First-principles data

* clean Cu(111) + 6.1 H/nm², recoil ejection of Cu from the surface, kick along the outward normal to the Cu atom, which has 9 Cu-Cu and 2 Cu-H bonds to the surface and lies 0.94 Å below the highest atom, 0.66 nm² cell at 0 K, one trajectory after a recoil of 5.279 eV, the departing fragment being the kicked atoms with any ligands that hung on them, less any that have broken away: r²SCAN molecular dynamics normal-component kinetic energy of the leaving fragment at 13.99 fs 4.97 eV, normal-component kinetic energy of the leaving fragment at 27.19 fs 4.54 eV, normal-component kinetic energy of the leaving fragment at 40.39 fs 3.86 eV, normal-component kinetic energy of the leaving fragment at 55.79 fs 2.91 eV, normal-component kinetic energy of the leaving fragment at 73.39 fs 1.99 eV, normal-component kinetic energy of the leaving fragment at 99.79 fs 0.86 eV
* slab of Si0.5Ge0.5(100)-(2×1) with each dimer atom capped by a single H and HCl subsequently added at an areal density of 3.3 nm⁻², recoil ejection of Cl from the surface, kick along the outward normal to the Cl atom, which has 1 Cl-Si bond to the surface and is outermost, 1.22 nm² cell at 0 K, one trajectory after a recoil of 4.246 eV, the departing fragment being the kicked atoms with any ligands that hung on them, less any that have broken away: r²SCAN molecular dynamics normal-component kinetic energy of the leaving fragment at 10.69 fs 3.65 eV, normal-component kinetic energy of the leaving fragment at 23.46 fs 2.46 eV, normal-component kinetic energy of the leaving fragment at 38.86 fs 1.23 eV, normal-component kinetic energy of the leaving fragment at 78.46 fs 0.06 eV, normal-component kinetic energy of the leaving fragment at 135.66 fs 0.01 eV
* hydroxylated monoclinic HfO2(001), with 7.6 bridging OH per nm², then modified (OH replaced by F: 0.9 per nm²), recoil ejection of Hf from the surface, kick along the outward normal to the Hf atom, which has 5 Hf-O and 1 Hf-F bonds to the surface and lies 1.75 Å below the highest atom, 1.06 nm² cell at 0 K, one trajectory after a recoil of 17.22 eV, the departing fragment being the kicked atoms with any ligands that hung on them, less any that have broken away: r²SCAN molecular dynamics (remark: may be off, as the trajectory didn't conserve energy well) normal-component kinetic energy of the leaving fragment at 13.3 fs 14.49 eV, normal-component kinetic energy of the leaving fragment at 25.3 fs 11.60 eV, normal-component kinetic energy of the leaving fragment at 40.3 fs 8.93 eV, normal-component kinetic energy of the leaving fragment at 58.3 fs 6.91 eV, normal-component kinetic energy of the leaving fragment at 77.8 fs 4.70 eV, normal-component kinetic energy of the leaving fragment at 103.3 fs 3.13 eV
* clean Mo(100) + 1.3 N/nm², recoil ejection of MoN from the surface, outward normal recoil on the MoN moiety as a whole, bridging ligands shared with neighbours included, surface coordination 9 Mo-Mo/4 N-Mo, Mo 0.60 Å down from the highest atom, 0.79 nm² surface cell, 0 K, 8.047 eV, one trajectory, ejecta defined as the kicked atoms with ligands still bound, less any that have separated: r²SCAN molecular dynamics normal-component kinetic energy of the leaving fragment at 15.04 fs 6.28 eV, normal-component kinetic energy of the leaving fragment at 30.85 fs 4.09 eV, normal-component kinetic energy of the leaving fragment at 53.29 fs 2.49 eV, normal-component kinetic energy of the leaving fragment at 75.75 fs 2.96 eV, normal-component kinetic energy of the leaving fragment at 101.01 fs 1.30 eV, normal-component kinetic energy of the leaving fragment at 145.92 fs 1.14 eV
* α-quartz SiO2(0001) with 9.7 geminal silanols per nm², then modified (added HCl: 4.2 per nm²), recoil ejection of Cl from the surface, kick along the outward normal to the Cl atom, which has no covalent bonds to the surface and lies 1.03 Å below the highest atom, 1.44 nm² cell at 0 K, one trajectory after a recoil of 2.07 eV, the departing fragment being the kicked atoms with any ligands that hung on them, less any that have broken away: r²SCAN molecular dynamics (remark: may be off, as the trajectory didn't conserve energy well) normal-component kinetic energy of the leaving fragment at 155.8 fs 0.41 eV, normal-component kinetic energy of the leaving fragment at 193.09 fs 0.23 eV, normal-component kinetic energy of the leaving fragment at 243.39 fs 0.13 eV, normal-component kinetic energy of the leaving fragment at 294.81 fs 0.19 eV, normal-component kinetic energy of the leaving fragment at 342.34 fs 0.16 eV, normal-component kinetic energy of the leaving fragment at 394.16 fs 0.19 eV
* clean W(110) + 4.7 H/nm², recoil ejection of WH from the surface, WH with its shared ligands kicked outward normal to the surface, its W bonded to 10 surface W and 1 surface H atoms, its H atoms making 2 bonds to surface W, W 1.11 Å under the uppermost atom, 0.85 nm², 0 K, one run at 11.4 eV recoil, fragment being the kicked atoms carrying any ligands that held on, minus any that split away: r²SCAN molecular dynamics normal-component kinetic energy of the leaving fragment at 164.76 fs 1.15 eV, normal-component kinetic energy of the leaving fragment at 217.18 fs 0.69 eV, normal-component kinetic energy of the leaving fragment at 277.25 fs 0.52 eV